Sc2InGaO6 (R3) by r²SCAN (remark: doubtful: it includes the strain energy of another functional's geometry) → alloy formation enthalpy from the R32 parent compounds ScInO₃ and ScGaO₃ -1.834 meV atom⁻¹